First-principles data

PBEsol on r²SCAN+rVV10 geometries run on slab model of the tetragonal HfO2 (101) surface (P42/nmc, free-standing, 5 cation layers), 1 adsorbed NH3 per face per 45 Å² surface unit cell, indices based on a 3.6 × 3.6 × 5.2 Å unit cell (remark: not checked against measurements; it may have no barrier to the lower form; only metastable) finished: surface energy (mean of both faces, relative to the crystal and free NH3 at 0 K) = 0.76 J/m2, energy relative to the bulk monoclinic (P21/c) phase and free NH3 at 0 K = 347.2 meV per cation, energy change from the bare film (per NH3 taken up, negative if favorable) = -1.340 eV
r²SCAN+rVV10 run on isolated slab of 6 cation layers cleaved from bulk rutile TiO2 (P42/mnm) along the (101) plane, 2 added O per 50 Å² on each face, bound as peroxide, 2×1 supercell (remark: not checked against measurements) finished: surface energy (mean of both faces, relative to the crystal and free O2 at 0 K) = 1.59 J/m2, energy change from the bare film (per O added as a peroxide, taking up O2, negative if favorable) = 0.204 eV, magnitude of the difference between its faces' vacuum levels = 0.00 eV, change in ionisation energy from the bare film (from the bulk band edge, mean of both faces) = 0.48 eV
r²SCAN+rVV10 run on free-standing α-Al2O3(0001) slab (corundum, R-3c) with 8 cation layers, 2 adsorbed HF per face per 20 Å² surface unit cell, indices based on a 4.8 × 4.8 × 13.0 Å unit cell (remark: not checked against measurements) finished: surface energy (mean of both faces, relative to the crystal and free HF at 0 K) = -0.79 J/m2, energy relative to the bulk α (corundum, R-3c) phase and free HF at 0 K = -120.7 meV per cation, energy change from the bare film (per HF taken up, negative if favorable) = -1.794 eV
PBEsol on r²SCAN+rVV10 geometries run on free-standing (0001) film of 2 cation layers cut from hexagonal (P-3m1) La2O3, indexed with a = 3.9 Å, b = 3.9 Å, c = 6.1 Å, no adsorbates (remark: not checked against measurements) finished: surface energy (mean of both faces) = 0.79 J/m2, energy relative to the bulk hexagonal (P-3m1) phase = 662.1 meV per cation, magnitude of the difference between its faces' vacuum levels = 0.00 eV
one-shot HSE06 on r²SCAN+rVV10 orbitals and geometries run on freestanding (-111)-oriented monoclinic Hf0.5Zr0.5O2 (P21/c) thin film with a thickness of 8 cation layers, Hf planes alternating with Zr planes, H2O coverage: 4 per 44 Å² cell on each face (remark: the same calculation in r2SCAN+rVV10 missed its lab check) finished: surface energy (mean of both faces, relative to the crystal and free H2O at 0 K) = -0.30 J/m2, energy change from the bare film (per H2O taken up, negative if favorable) = -0.949 eV
r²SCAN+rVV10 run on a free-standing (0001) film of 3 cation layers cut from wurtzite (P63mc) AlN, 2×2 cell, with 1 × (N³⁻ added on the positive face and N³⁻ taken off on the negative face) per 33 Å² cell (remark: not checked against measurements; unsure, as the film's gap is nearly or fully closed in r2SCAN+rVV10) finished: surface energy (mean of both faces) = 3.58 J/m2, energy relative to the bulk wurtzite (P63mc) phase = 1241.4 meV per cation, vacuum level at the polarization's positive face minus that at its negative face = -0.14 eV
HSE06 on r²SCAN+rVV10 geometries run on a free-standing (110) film of 3 cation layers cut from non-polar orthorhombic (Pbcn) ZrO2, indexed on a 5.0 × 5.6 × 5.2 Å cell, bare (remark: not checked against measurements; the Pbcn crystal isn't quite a minimum; it may have no barrier to the lower form; only metastable) finished: surface energy (mean of both faces) = 1.40 J/m2, energy relative to the bulk monoclinic (P21/c) phase = 679.9 meV per cation, magnitude of the difference between its faces' vacuum levels = 0.01 eV
r²SCAN on r²SCAN+rVV10 geometries run on free-standing (100) film of 2 cation layers cut from body-centred tetragonal (P42/mnm) GaN, indexed with a = 5.5 Å, b = 5.5 Å, c = 3.2 Å, no adsorbates (remark: not checked against measurements) finished: surface energy (mean of both faces) = 1.16 J/m2, energy relative to the bulk wurtzite (P63mc) phase = 744.7 meV per cation, energy of the crystal that it was cut from relative to the bulk wurtzite (P63mc) phase = 112.8 meV per cation, magnitude of the difference between its faces' vacuum levels = 0.00 eV